DFT results

MgCd₂Zn₄O₇ (space group Cm), +1% biaxial strain in the (001) plane by DFT (r2SCAN) -> mean atomic volume 10.8 Å3/atom
LiSnBr3 (space group P21/m) by r²SCAN+D3(BJ)-ATM -> mean atomic volume 30.9 Å3/atom
RbAuC2 (space group P4/mmm) by PET-OMat-S (machine-learned potential) -> mean atomic volume 27.8 Å3/atom
BaAg₂GeSSe₃ (space group P1), +1% uniaxial strain along [100] by hybrid DFT (HSE06) -> mean atomic volume 26.6 Å3/atom
Ti₃Ir₂PdGaAl₂ (space group Amm2) by DFT (PBEsol) -> mean atomic volume 15.0 Å3/atom
PbS2 (space group I4/mcm) by r²SCAN+SOC -> mean atomic volume 23.8 Å3/atom
Cs₂SrCdBi₂ (space group P-4m2) by PBEsol+D3 -> mean atomic volume 40.7 Å3/atom
BaPb2Te3 (space group Immm) by DFT (r2SCAN) -> mean atomic volume 38.0 Å3/atom
Cd₄Bi₂O (space group I4/mmm) by DFT (LDA) -> mean atomic volume 22.3 Å3/atom
Ba2Al3Ag (space group R-3m) by DFT (r2SCAN) -> mean atomic volume 25.8 Å3/atom
ZrSn₂S₅Se (space group P3m1) by HSE06+D3(BJ) -> mean atomic volume 22.1 Å3/atom
TiV₅ (space group P-3m1) by DFT (PBEsol) -> mean atomic volume 13.5 Å3/atom